First-principles data

Pt grain-boundary diffusion in fcc Rh along the Σ5 (210)[001] symmetric tilt boundary
functional: RPBE
remark: the same calculation in r2SCAN missed its lab check
Em of the substitutional Pt–Rh vacancy pair along [001]: 1.11 eV
Em of the substitutional Pt–Rh vacancy pair along [1-20]: 1.32 eV
migration activation energy Em of interstitial(cy) Pt parallel to [001]: 1.11 eV
migration activation energy Em of interstitial(cy) Pt parallel to [1-20]: 1.39 eV